First-principles data

Sc2TaNbO8 (C2, no. 5), N substituting for O (site 4 of 4), site fraction 1/32 / r2SCAN+D3(BJ)-ATM (remark: doubtful: it includes the strain energy of another functional's geometry) / substitutional energy 5.41 eV
Cd2Al8As7PS2 (Pm, no. 6) / DFT-PBEsol / cell volume per atom 22.9 Å^3/atom
SrZnBiF (P4/nmm), Ge substituting for Bi, 1 in 8 / hybrid DFT (HSE06) / substitutional energy 0.32 eV
Zr4Mo4SiGe3 (Pm, no. 6) / r2SCAN+SOC / DOS within ~0.4 eV of E_F 0.437 states/eV per atom
Sc2AgGa2 (100) (P4/mbm, no. 127), d_slab = 6.7 Å / DFT (LDA) (remark: doubtful: it includes the strain energy of another functional's geometry) / surface energy γ 1.76 J/m²
Cd3Zn2S3Te2 (Cm, no. 8), Al substituting for Cd (site 2 of 3), site fraction 1/9 / hybrid DFT (HSE06) / theoretical maximum bandgap in the neighbourhood of the Fermi energy 1.458 eV / theoretical HOMO-LUMO gap 0.000 eV
TiRh8 (110) (I4/mmm, no. 139), d_slab = 11.4 Å / DFT-PBEsol / work function φ 4.97 eV
Rb3K5Pd4S4Se4 (P1, no. 1) / sX-LDA / theoretical band gap 1.53 eV
Mo3Rh5 (Amm2, no. 38) / DFT-PBEsol / DOS within ~0.4 eV of E_F 0.782 states/eV per atom
In3GaAs4 (Cm), Pb substituting for Ga (site 1 of 2), 1 in 6 / DFT (r2SCAN) / theoretical HOMO-LUMO gap 0.000 eV
Rb2SrSn2S4 (C2/m) / DFT-PBEsol / cell volume per atom 29.5 Å^3/atom
SrAgVTe3 (P21/m), (010) surface, 4.2 Å film / DFT (r2SCAN) / VBM depth below vacuum 4.62 eV